Calculated properties

Ag$_{2}$BaMg$_{2}$ (I4/mmm, no. 139) by PET-MAD-S 1.6 (machine-learned potential) => K$_{0}$ 41 GPa
Pb$_{6}$S$_{2}$Se$_{3}$Te (P2/m, no. 10) by DFT (PBEsol) => K$_{0}$ 54 GPa
Mg$_{2}$SSe$_{4}$Zn$_{3}$ (R3m, no. 160) by PET-OMat-S (machine-learned potential) => K$_{0}$ 52 GPa
CsHfLi$_{2}$RbSe$_{4}$ (P2, no. 3) by DFT (PBEsol) => K$_{0}$ 17 GPa
Ag2PbGeS2Se2 (C2) by DFT (PBEsol) => K$_{0}$ 41 GPa
Al$_{3}$As$_{3}$GaSb (R3m, no. 160) by DFT (PBEsol) => K$_{0}$ 66 GPa
CdTe$_{6}$Zn$_{5}$ (R3m, no. 160) by PET-OMat-S+D3(BJ) (machine-learned potential) => K$_{0}$ 47 GPa
AsCuGeTe (R3m, no. 160) by DFT (PBEsol) => K$_{0}$ 64 GPa
MgIrCuGa (F-43m) by MACE-MPA-0 (machine-learned potential) => K$_{0}$ 129 GPa
CN$_{5}$Ti$_{5}$V (P3m1, no. 156) by DFT (PBEsol) => K$_{0}$ 301 GPa
In3AlSb4 (I-42m) by PET-OMAD-S (machine-learned potential) => K$_{0}$ 43 GPa
Fr$_{3}$IO (P6$_{3}$/mmc, no. 194) by DFT (PBEsol) => K$_{0}$ 11 GPa